DFT results

compound	space group	case	method	remark	result
CsTe	Pbam, orthorhombic	bismuth replacing tellurium, 1 in 16	PBEsol	-	calculated gap between filled and empty levels 0.045 eV
Pb3SnSSe3	Pmm2, orthorhombic	neutral lead vacancy defect (site 1 of 3), 32-atom cell	r²SCAN	-	calculated gap between filled and empty levels 0.000 eV
h-YInO3	-	tantalum replacing yttrium (site 2 of 2), 1 in 6	HSE06	-	calculated gap between filled and empty levels 0.000 eV
triclinic CuWO4	P-1, triclinic	rhenium replacing copper, 1 in 4	HSE06	not the ground state	calculated gap between filled and empty levels 0.960 eV; net spin moment of the cell 4 μB